Calculated properties

formula & case & functional & shortest Y-O distance (centre to ligand) [Å] & longest Y-O distance (centre to ligand) [Å] & intrinsic atomic orbital charge on the central Y [e] & Bader charge on the central Y [e] \\
\hline
gaseous Y(mmp)3 & mmp: 1-methoxy-2-methyl-2-propoxo & PBE0-D3(BJ) & 2.109 & 2.506 & 1.33 & 2.25 \\